DFT results

| Formula | Case | Functional | Remark | Calculated band gap E<sub>g</sub> of the undoped host [eV] |
|---|---|---|---|---|
| H-doped MgZnO<sub>2</sub> (Pmc2₁), 3.12% H_O, 1.3×10²¹ cm⁻³ | ordered alloy, periodic array of neutral dopants, site beside 2 Mg and 2 Zn, at the undoped r2SCAN lattice, site symmetry m, no spin-orbit coupling | r²SCAN | not checked against measurements | 2.658 |
| AlSb (F-43m) with C on 1.56% of the Al sites (2.7×10²⁰ cm⁻³) | periodic array of neutral dopants, at the undoped r2SCAN+rVV10 lattice, no spin-orbit coupling | LAK on r2SCAN geometries | not checked against measurements | 1.644 |
| carbon-doped InSb (F-43m) with a dopant concentration of 4.5×10²⁰ atoms/cm³ (3.12% of the indium replaced) | periodic array of neutral dopants, at the undoped r2SCAN+rVV10 lattice, no spin-orbit coupling | TASK on r2SCAN geometries | not checked against measurements | 0.421 |
| GaN (P63mc) with Ca on 2.78% of the Ga sites (1.2×10²¹ cm⁻³) | periodic array of neutral dopants, at the undoped r2SCAN lattice, no spin-orbit coupling | HSE06 on r2SCAN geometries | not checked against measurements | 3.199 |